Calculated properties

tetragonal BaRhSn₃ in No. 107 | r²SCAN, from the optical spectrum | plasma energy of the free electrons 3.68 eV
cubic Zr₄H₁₅ in No. 220 | DFT (r2SCAN) | net moment 0.00 μB/atom
NaB3O5 in I-42d | r²SCAN+rVV10 | bulk modulus 35 GPa | shear modulus 22 GPa | Young's modulus 54 GPa
Sr2Pd2Ag in Immm | isotropic Eliashberg theory in PBEsol | superconducting temperature by isotropic Eliashberg theory 0.0 K
tetragonal K₂Ta₂O₅ in No. 131 | DFT (r2SCAN) | energy of formation -2.58 eV/atom
hexagonal NbNi₄Ga₄ in No. 194 | a learned potential, at 300 K with vibrations, on a structure that the potential relaxed and DFT didn't | volume at 300 K with vibrations by a learned potential 13.83 Å³ per atom
KOsInH6 in F-43m | the Bethe-Salpeter equation (on r²SCAN's bands) | binding energy of the lowest singlet exciton by the Bethe-Salpeter equation 0.381 eV | height of the first bright exciton above the lowest singlet 85 meV | total oscillator strength of the first bright exciton 2.55 per nm³ | height of the lowest singlet exciton above the lowest triplet 105.4 meV
Tl2P2S6 in Immm | r²SCAN+rVV10 | energy of formation -0.42 eV/atom
Zn4GaAl in P63/mmc | DFT (PBEsol) | energy of formation 0.04 eV/atom
ilmenite CdSnO3 in R-3 | hybrid DFT (HSE06) | net moment 0.00 μB/atom
rhombohedral KZn₄P₃ in No. 166 | DFT (r2SCAN) | mean electron mass 0.35 m_e
monoclinic KNb₃S₆ in No. 11, wavelength: 555, thickness: 200 | PBEsol, from the optical spectrum | plasma energy of the free electrons 2.14 eV
tetragonal ZnF₂ in No. 87, temperature: 300 | Boltzmann equation in PET-MAD (on a structure that the potential relaxed and DFT didn't) | free path beyond which half of the heat is carried at 300 K by the Boltzmann equation in a learned potential 13.7 nm
TlCu3Te3 in Fmmm | a learned potential, quasi-harmonic to first order, on a structure that the potential relaxed and DFT didn't | mean linear thermal expansion at 300 K by a learned potential 14.7 10⁻⁶/K | mean Grüneisen parameter at 300 K by a learned potential 0.91 | thermal pressure coefficient at 300 K by a learned potential 1.48 MPa/K | thermal expansion along a at 300 K by a learned potential 20.1 10⁻⁶/K | thermal expansion along b at 300 K by a learned potential 18.0 10⁻⁶/K | thermal expansion along c at 300 K by a learned potential 6.1 10⁻⁶/K
orthorhombic TaO(PO₄) in No. 33 | DFT (r2SCAN) | energy of formation -2.81 eV/atom
ZrPtGe in F-43m | PET-OMAD, Reuss's bound at 300 K (on a structure that the potential relaxed and DFT didn't) | Reuss bulk modulus at 300 K by a learned potential 149 GPa